Calculated properties

MoP (P-6m2), manganese diffusion by exchange with a vacancy, replacing molybdenum, with a molybdenum-site vacancy as its partner; optB86b-vdW on r2SCAN geometries (remark: not checked against measurements); solute–vacancy binding energy (positive = attractive): 0.02 eV
AlRu (Pm-3m), niobium diffusion by exchange with a vacancy, replacing aluminum, with an aluminum-site vacancy as its partner; optB86b-vdW on r2SCAN geometries (remark: not checked against measurements; the vacancy wasn't relaxed in its final electronic state; in the lowest pair an atom of Ru has filled the Al vacancy and left its own site empty); solute–vacancy binding energy (positive = attractive): -0.06 eV
amorphous Ga-Zn oxide (Ga:Zn = 5:1), Ga atom (bonded to 4 O and 1 H; to 4 O without the defect; 1.75 Å from the defect) at an O vacancy holding two H (charge 0; as two H on metals; the missing O was bonded to 3 Ga; nearest metals Ga at 1.7 Å, Ga at 1.9 Å, Ga at 2.3 Å, Ga at 3.3 Å and Ga at 3.4 Å); LAK on r2SCAN geometries (remark: such values missed their lab check; a learned potential made the glass); ⁷¹Ga QCC (C_Q): -18.7 MHz
amorphous In-Zn oxide (In:Zn = 1:3), In atom (bonded to 5 O; to 6 O without the defect; 2.37 Å from the defect) at an O vacancy holding one H (charge +1; as H on metal; the missing O was bonded to 2 In and 2 Zn; nearest metals Zn at 1.9 Å, Zn at 2.2 Å, In at 2.4 Å, In at 2.4 Å and Zn at 3.1 Å); HSE06 on r2SCAN geometries (remark: such values missed their lab check, which had only other elements; a learned potential made the glass); ¹¹⁵In nuclear quadrupole coupling constant (C_Q): -327 MHz
α-Ga2O3 (R-3c), vanadium incorporated on the gallium sublattice; DFT-HSE06; shortest V–O bond length, q = +2: 1.73 Å; V off-site displacement, q = +2: 0.00 Å; shortest V–O bond length, q = +1: 1.76 Å; V off-site displacement, q = +1: 0.06 Å; shortest V–O bond length, q = 0: 1.96 Å; V off-site displacement, q = 0: 0.04 Å
SeZn (F-43m), cleavage on the (111) plane, complementary Zn- and Se-terminated surfaces, initial interplanar distance 2.45 Å at the cleavage plane; DFT-r2SCAN (remark: may depend on the slab's thickness); largest magnetic moment on any atom after complete rigid separation: 0.09 Bohr magnetons
one Cl2 molecule on free-standing monolayer h-BN with a 16-atom hole (four rings, fused as in pyrene) whose 10 rim atoms each carry one H, the relaxed defect's two sides differ, and one is called the upper; HSE06-D3(BJ) on r2SCAN+rVV10 geometries (remark: r2SCAN+rVV10 missed its lab check on the few such cases measured; bonds of the sheet break open; the molecule pulls one of the sheet's atoms from its place; HCl comes free of the sheet; one such state, which may not be the lowest); energy relative to the free gas (dissociated): -2.49 eV
α-cristobalite SiO2(101) surface with 4.9 single silanol groups/nm², reaction O-InMe2* + MeOH → O-InMe(OMe)* + CH4 (co-reactant's ligand exchange; following O-H* + InMe3 → O-InMe2* + CH4; the grafted In is bonded to one O and one OH of the surface), calculated in a cell of 1.63 square nanometers; transition-state theory on HSE06-D3(BJ)//r2SCAN+rVV10 with a CCSD(T) cluster correction (remark: r2SCAN+rVV10 missed its lab check on barriers); log10 k for the surface reaction of the adsorbed reactant (k in s⁻¹, 100 °C): -4.2; log10 k for the surface reaction of the adsorbed reactant (k in s⁻¹, 200 °C): -0.7; log10 k for the surface reaction of the adsorbed reactant (k in s⁻¹, 300 °C): 1.5; log10 k for the surface reaction of the adsorbed reactant (k in s⁻¹, 400 °C): 3.1
an O vacancy near the interface of SiO2 on Si(001), 5.9 Å into the amorphous SiO2 from interface 1, total charge 0, reaction: Si-Si + a free H atom → Si• + H-Si, or a bridge of H; RPBE + transition-state theory with a kT/h prefactor (remark: one path at one site in one model; more than one step, with one saddle converged; r2SCAN's zero-point terms may not suit the hybrids; not checked against measurements); log10(k_reverse [s⁻¹]) at 125 °C, incl. ZPE: 1.9; log10(k_reverse [s⁻¹]) at 400 °C, incl. ZPE: 6.6
otherwise uncovered (10-10) surface of InN, reaction NH2* → NH* + H* (decomposition of an adsorbed fragment; the group's H moves to a surface N atom that is three or more bonds from its site, and its N atom bonds to a surface In atom that is two bonds from its site) at two bonded surface atoms (In-NH2 and N-H), cell cross-section 1.61 nm² parallel to the surface; HSE06-D3(BJ)//r2SCAN+rVV10 (remark: not checked against measurements; the surface rearranged as it relaxed); ΔrE: 0.19 eV
gaseous SnMe2(tBu), name: (tert-butyl)dimethyltin; binary-encounter-Bethe (BEB) theory on G0W0 levels//ωB97X-D3(BJ) (remark: this method missed its lab check); maximum total electron ionization cross section σ_max: 23.4 Å²
m-HfO2, indium-zirconium pair (In_Hf–Zr_Hf), charge 0, spin 1/2, about C1 symmetry, nucleus: O with 3 Hf at 2.09 to 2.15 Å and 1 O at 2.33 Å, 2.33 Å from the atom with the most spin; PBEsol on HSE06 geometries; a_iso(¹⁷O): -28.8 MHz; ¹⁷O dipolar hyperfine coupling T (A∥ = a_iso + 2T): -46.4 MHz; ¹⁷O CQ: -4.43 MHz; spin-up minus spin-down electron count in the atom's Voronoi cell: 0.299 electrons
InAlP2 (P-4m2) with C on 6.25% of the P sites (1.4×10²¹ cm⁻³), ordered alloy, periodic array of neutral dopants, at the undoped r2SCAN lattice, no spin-orbit coupling; HSE06 on r2SCAN geometries (remark: this method missed its lab check); calculated ΔEg (undoped host, same hole density, jellium background): 0.011 eV; m*_opt (undoped host + jellium, same hole concentration): 0.664 m_e; unscreened ħω_p (undoped host, same hole concentration in jellium): 1.68 eV
amorphous Si3N4 at surface coverages of 4.3 nm⁻² for NH2 and 4.3 nm⁻² for NH, band of the antisymmetric Si-N stretch of N bonded to Hf and three Si (the lower in wavenumber of 2 such; one mode per cell) at the reacting site after the step N-H* + HfCl4 → N-HfCl3* + HCl, cell covering 1.2 square nanometres; DFT-PBEsol (remark: not checked against measurements; one small patch, and a learned potential made the glass; the product may have lower forms); out-of-plane IR intensity per cell: 6.4 km/mol
Al3Ni2 (P-3m1), tantalum diffusion by exchange with a vacancy, replacing aluminum, with an aluminum-site vacancy as its partner; DFT-r2SCAN; net atomic charge of Ta from Bader analysis, lowest-energy state: 1.18 e; magnetic moment of Ta in the lowest-energy state: 0 Bohr magnetons; ground-state relaxation volume: -0.4 Å3; nearest tantalum-nickel separation in the lowest-energy state: 2.42 Å; nearest tantalum-aluminum separation in the lowest-energy state: 2.84 Å
S diffusion along the coincidence-site-lattice interface between Ru(0001) and Ti-terminated TiN(111), 16:13 supercell match, relative rotation 13.9°, with the strain (0.3% and 0.3%) applied to TiN; DFT-PBEsol (remark: the same calculation in r2SCAN missed its lab check; an idealized interface); Ea along [2-1-10], with any defect formation energy included: 2.93 eV; Ea along [01-10], with any defect formation energy included: 2.93 eV; activation energy in the easiest direction minus the bulk value: -0.30 eV; difference between grain-boundary and bulk activation energies plus segregation energy (lowest-barrier direction): -2.18 eV
ML GaS/ML Ga2Te3 vdW heterostructure (Ga2Te3 in the polar α-In2Se3 phase), 2×2 on √3×√3 cells, rotated by 30°, the polar layer strained to fit; r2SCAN+rVV10 (remark: not checked against measurements); biaxial strain of the α-In2Se3-type Ga2Te3 layer: 0.89 %; magnitude of the vacuum-level difference across a freestanding α-In2Se3-type Ga2Te3 layer on this lattice: 0.858 V; in-plane biaxial strain of the GaS layer: 0.00 %
interstitial H in amorphous Sn-Zn oxide (Sn:Zn = 2:1), mean over sites; DD-PBE0 (remark: a learned potential made the glass; not checked against measurements); smallest single-jump barrier for the proton to move to another O, charge +1: 0.62 eV
rutile O2Sn, zinc incorporated on the tin sublattice (Zn_Sn), net spin moment: 2 μB for charge 0, 1 μB for charge -1; DD-r2SCAN (remark: the same atoms are lower as another defect; the carrier changes its orbital on the way; from an extrapolated curve; such barriers missed their lab check, and real ones can be far lower); classical activation energy for hole capture at charge -1, from the CC diagram: 0.03 eV
Y-doped monoclinic HfO2 (P21/c) with Y on 6.25% of cation sites and charge-compensating vacancies on 1.56% of O sites, polar-phase (001) in-plane lattice, ε∥ = 0%, this phase in its lowest-energy epitaxial orientation, single quasirandom Hf30Y2O63 supercell; DFT-PBEsol (remark: not checked against measurements); ΔE relative to the polar Pca2_1 film: -42.8 meV per formula unit
bare Ag(111) substrate, ordered monolayer of the sulfonic acid C10H5F17O3S (R-SO3H → RSO3* + ½ H2, R = 1H,1H,2H,2H-perfluorodecyl); rev-vdW-DF2 (remark: not checked against measurements; a small difference, which magnifies errors); differential reaction energy per molecule from 2.32 to 2.78 molecules/nm² (negative = favorable): -2.0 eV; differential reaction energy per molecule from 2.78 to 3.47 molecules/nm² (negative = favorable): -1.8 eV
amorphous indium-zinc oxide (1:2 In:Zn), 48 Zn atoms, undefected host, quenched structure no. 5; r2SCAN with semicore states (remark: such values missed their lab check; a learned potential made the glass); avg. ⁶⁷Zn QCC magnitude (C_Q, all sites): 20.0 MHz; mean absolute ⁶⁷Zn quadrupolar coupling constant C_Q over the 42 sites coordinated by 4 O atoms: 20.2 MHz; mean absolute ⁶⁷Zn quadrupolar coupling constant C_Q over the 6 sites coordinated by 5 O atoms: 18.7 MHz
single H atom inserted into amorphous W2C, mean of per-cell values, not corrected for tunneling; PBEsol + harmonic transition-state theory on rescaled r2SCAN geometries and vibrations (remark: not checked against measurements; for H in metallic glasses such barriers are mostly above the measured ones; a learned potential made the glass; may be off by several orders of magnitude); decadic logarithm of the 25 °C diffusion constant in m²/s: -22.3; decadic logarithm of the 100 °C diffusion constant in m²/s: -19.1; decadic logarithm of the 400 °C diffusion constant in m²/s: -13.4
the reaction CHOH* → HCO* + H* on Rh(100); r2SCAN+rVV10//rev-vdW-DF2 (remark: not checked against measurements); reaction energy at infinite separation of the adsorbed species: -0.85 eV
an N vacancy with added H and F near the interface of Al2O3 on GaN(0001), 1.5 Å into the GaN from interface 1, the Ga face, (0001), of GaN against Al2O3; HISS (remark: one site in one model; one charge is only metastable; includes a wider rearrangement of the stack; an unsure charge correction; the same calculation in HSE06 missed its lab check); (-1/-3) charge transition level above the VBM of GaN: 4.18 eV
near-interface O_i at the Al0.25Ga0.75N(0001)/Al2O3 interface, 0.9 Å into the amorphous Al2O3 from interface 1, the Ga face, (0001), of Al0.25Ga0.75N against Al2O3, bonded to 3 Al at charge +1, bonded to 3 Al at charge -2; DFT-HSE06 (remark: one site in one model; the defect moves or rebonds away from this site; its depth differs with its charge); net magnetic moment (spin only) in charge state +1: 1 Bohr magnetons; shortest bond distance from the O atom, to a neighbouring Al, charge state +1: 1.764 Å; atomic charge of O in the intrinsic atomic orbital basis, charge state +1: -0.87 e; highest Hirshfeld atomic spin density, on N, q = +1: 0.68 Bohr magnetons
Si DB backed by three O atoms near the Si0.75Ge0.25(110)/SiO2 interface, Si0.75Ge0.25 strained to Si, 4.3 Å into the amorphous SiO2 from interface 2, total charge 0, reaction: Si-H + H2O → Si-OH + H2; RPBE (remark: one path at one site in one model; may include a change elsewhere in the stack; not checked against measurements); forward activation energy: 0.78 eV; reverse activation energy: 1.96 eV; reaction energy (negative = exothermic): -1.18 eV
clean (10-10) surface of AlN, reaction B(C2H5)3(g) → B(C2H5)2* + C2H5* (dissociative adsorption; B(C2H5)2 goes to the N atom and C2H5 to the Al atom) at two top atoms that face each other across a trough (bare Al and bare N), calculated in a cell of 1.23 square nanometers; RPBE//r2SCAN+rVV10 (remark: not checked against measurements); energy change on reactant adsorption (adsorbed minus separated): 0.13 eV; energy of reaction from isolated reactants to product: 0.05 eV
in-plane diffusion of Ru in the Σ3 (112)/[1-10] symmetric tilt GB of BCC Mo; DFT-r2SCAN (remark: this method missed its lab check); Ea along [1-10], with any defect formation energy included: 3.91 eV; Ea along [11-1], with any defect formation energy included: 3.92 eV; activation energy in the easiest direction minus the bulk value: -0.02 eV; difference between grain-boundary and bulk activation energies plus segregation energy (lowest-barrier direction): -0.45 eV
dissociation of Ni(CH2CHCH2)2* into Ni(CH2CHCH2)* and CH2CHCH2* on the Al/Ni-terminated NiAl(110) surface precovered with 22.4 Ni atoms per nm², 0.94 nm² of surface per periodic cell; optB88-vdW//rev-vdW-DF2 (remark: the same calculation in rev-vdW-DF2 missed its lab check on clean surfaces' barriers; the barrier may be too high, as the path starts above the reactants' lowest state; the saddle has no imaginary mode on a rigid slab; the surface itself rearranges; the layer rearranges into a higher form than its reference, and a lower one may exist; the saddle is mainly another motion than the bond's breaking; it binds differently on the clean surface); TS energy shift, covered minus clean surface, gas-referenced: -2.12 eV
monoclinic HfO2(001)/amorphous SiO2 stack, O vacancy (charge 0; 0.7 Å into the monoclinic HfO2 from the interface; nearest its centre are Hf at 1.7 Å, Hf at 1.7 Å and O at 2.4 Å) in a stack; PBEsol on HSE06 geometries (remark: atoms' shifts narrowly missed their lab check; one small model of the interface); initial-state contribution to the defect-induced Hf 4f binding-energy shift ΔEB, averaged over 2 atoms at a distance of 1.7 Å from the defect center: 0.06 eV; initial-state shift in the 1s binding energy of one oxygen atom caused by the defect centered 2.4 Å away: 0.41 eV; initial-state shift in the 1s binding energy of one oxygen atom caused by the defect centered 2.5 Å away: 0.26 eV; initial-state O 1s core-level binding-energy shift from the defect, 2-atom mean at 2.7 Å from the defect's centre, sort ranked 3rd highest in value of 3 there: 0.06 eV; initial-state O 1s BE shift due to the defect for the atom with the 2nd highest of 3 distinct values 2.7 Å from its center: 0.15 eV; defect-induced O 1s BE shift without final-state effects (one atom 2.7 Å from the defect center, maximum signed value of the 3 site types there): 0.31 eV
reaction SiHCl3* → SiCl3* + H* on Si-terminated CoSi2(111) precovered with 1.8 PF3 per nm², 1.12 nm² of surface per periodic cell; RPBE//rev-vdW-DF2 (remark: DFT didn't follow the whole path); energy of the activated complex relative to the reactant in the gas phase: 1.05 eV; TS energy shift, covered minus clean surface, gas-referenced: 0.11 eV